Within DD-RSH-CAM, a La-for-Mg substitution (LaMg) in ordered Mg$_{0.125}$Zn$_{0.875}$Se (F$\bar{4}$3m) (ordered alloy) (remark: this method missed its lab check) is found to have a highest stable charge of 1 e and a lowest stable charge of 0.00 e.
Cl in an interstitial position ($\mathrm{Cl_{i}}$) in indium(III) antimonide was studied in HSE (remark: a lower state may be missing; this method missed its lab check), where its highest stable charge equals 1 e and its lowest stable charge equals 0.00 e.